Ru (ruthenium) (P63/mmc), ordered Rh-for-Ru substitution (1 per 16 Ru sites), cell formula Ru15Rh, SG P-6m2, charge 0, tensile axis [0001], other σ_ij = 0 by r²SCAN → separation of the neighboring ruthenium atoms pulled apart most under tensile loading to 0% strain 2.644 angstrom, separation of the neighboring ruthenium atoms pulled apart most under tensile loading to 1% strain 2.658 angstrom, separation of the neighboring ruthenium atoms pulled apart most under tensile loading to 2.5% strain 2.680 angstrom, separation of the neighboring ruthenium atoms pulled apart most under tensile loading to 5% strain 2.716 angstrom, separation of the neighboring ruthenium atoms pulled apart most under tensile loading to 7.5% strain 2.756 angstrom, separation of the neighboring ruthenium atoms pulled apart most under tensile loading to 8.8% strain 2.798 angstrom
zinc-blende gallium phosphide (F-43m), V_Ga, net spin moment: 3 μB for charge 0, 2 μB for charge -1 by HISS (remark: the spin is unsure; such values missed their lab check) → structural relaxation energy of the q = 0 state from the atomic positions of the q = -1 state 0.28 eV, dimensionless Huang–Rhys coupling constant S for the defect relaxing in charge state 0 from its charge -1 geometry 20, effective phonon energy ħΩ in charge state 0, along the 0/-1 configuration coordinate 13 meV, structural relaxation energy of the q = -1 state from the atomic positions of the q = 0 state 0.39 eV, dimensionless Huang–Rhys coupling constant S for the defect relaxing in charge state -1 from its charge 0 geometry 21, effective phonon energy ħΩ in charge state -1, along the 0/-1 configuration coordinate 18 meV
hydrolytic Si–N scission by the acid H3O⁺(aq) in a SiF3-N(SiH3)2 cluster representing silicon nitride, associative attack at 1 molar etchant, with 6 more water molecules included explicitly by PBE0-D3(BJ)/SMD//B3LYP-D4 (remark: this method missed its lab check; probably too high, as the hydronium must stay beside the bond; ωB97M-V's Si-N barriers are far below those from measured etch rates) → Gibbs free energy barrier at 25 °C (largest rise from the reactants or any preceding minimum) 42.6 kJ/mol, base-10 logarithm of the per-bond Eyring rate in s⁻¹ at 25 °C and an etchant concentration of 1 mol L⁻¹ 5.3
the reaction HCHO* → HCO* + H* on Si-terminated Mo5Si3(110) by harmonic transition-state theory on r²SCAN+rVV10//rev-vdW-DF2 (remark: the same calculation in rev-vdW-DF2 missed its lab check on barriers) → base-10 logarithm of the forward reaction rate constant in s⁻¹ at 200 °C 4.9, base-10 logarithm of the forward reaction rate constant in s⁻¹ at 300 °C 6.4, base-10 logarithm of the forward reaction rate constant in s⁻¹ at 400 °C 7.5, log10 of the reverse rate coefficient in s⁻¹ per surface site at 300 °C, for unit coverages of the reacting species 7.4, log10 of the reaction probability per incident gas molecule at 300 °C 0.0
hexagonal GaN (gallium nitride) (P63mc), beryllium interstitial at an a-type edge dislocation threading along [0001], Burgers vector 1/3⟨11-20⟩, line along [0001], glide plane (1-100), core structure: 5/7 ring, one defect per 10.4 Å of line by r²SCAN (remark: this method missed its lab check in Si) → defect–dislocation binding energy at E_F = E_V + 1.14 eV, positive for attraction 4.04 eV, defect–dislocation binding energy at E_F = E_V + 1.99 eV, positive for attraction 5.74 eV
N-on-O substitutional defect near the amorphous HfO2/amorphous In3GaZn2O8 heterointerface, layer: amorphous HfO2, distance from interface 1: 0.5 Å, bonded atoms: 2 Hf + 1 In + 1 Zn by HSE (remark: one site in one model; a metastable level; includes a wider rearrangement of the stack; not converged with the cell's size; this method missed its lab check; includes rebonding) → ε_vert(+3→+4) − E_VBM(a-In3GaZn2O8) -0.28 eV, E_relax after vertical transition (+3 → +4) 2.45 eV, configuration coordinate displacement ΔQ for the +4/+3 transition 29.4 amu^½ Å
splitting of Al(C2H5)* into Al* and C2H5* on the Al-terminated (10-11) facet of Ni2Al3 by RPBE//rev-vdW-DF2 (remark: the barrier may be too low, as DFT didn't follow the whole path) → activation barrier relative to the adsorbed reactant 0.97 eV
Ga vacancy with added H near the interface of SiO2 on the polar faces of GaN, depth 3.3 Å in the GaN, Ga-polar (0001) face against SiO2, interface 1 by r²SCAN (remark: one site in one model; not checked against measurements) → energy gained by moving H from an interstitial site 4.8 Å into GaN to the bound site, E_F at the gap centre of GaN 3.55 eV, hydrogen binding energy (> 0 if bound) relative to the interstitial 4.8 Å within GaN, E_F at the CBM of GaN 3.73 eV
fluorinated monoclinic HfO2(001), with 7.6 bridging F per nm², C atom (bonded to 2 O) of intact adsorbed CO2, coverage 0.95 per nm² by PBEsol ΔSCF on r²SCAN+rVV10 geometries (remark: not checked against measurements; one of several forms of this termination; the surface is metastable, as it has a lower form; less sure, as electrons probably drifted into a level that the hole pulls down) → E_B(C 1s) − E_B(C 1s of C bonded to 2 O in gas-phase CO2) -0.55 eV
vacancy on the Ga site near the interface of Al2SiO5 and GaN (0001), 1.5 Å into the GaN from interface 2, the N face, (000-1), of GaN against Al2SiO5, at a site bonded to 4 N, Fermi level at the VBM of GaN, against α-Ga by HSE (remark: one site in one model; a hybrid's energy for a metal is a doubtful reference; not checked against measurements) → defect formation energy in charge state 0 7.13 eV, defect formation energy in charge state -1 8.58 eV, defect formation energy in charge state -2 10.62 eV
wurtzite AlN co-doped with Mg (16.7% of cation sites) and Ti (16.7% of cation sites), (0001)-oriented film at +1% epitaxial strain, biaxial, one Al32Mg8Ti8N48 special quasirandom structure, uniform switching through the hexagonal layered (h-BN-type) phase by HSE06 on r²SCAN+rVV10 geometries → computed band gap E_g (at the transition state) 1.45 eV
RuTi (Pm-3m), (111) surface, 15.9 Å slab, relaxed in the 1×1 cell, cut between atomic planes 0.89 Å apart, with Ti outermost on one side and Ru on the other, on the side cut with Ti outermost, for the outermost Ti atom by r²SCAN (remark: r2SCAN probably overstates the clean faces' magnetism) → outward displacement from the ideal bulk position -0.15 angstrom, lateral displacement relative to the bulk-terminated position 0.00 angstrom, q_Bader 1.15 e, nearest Ti–Ru separation 2.495 angstrom, atomic magnetic moment 0.00 Bohr magnetons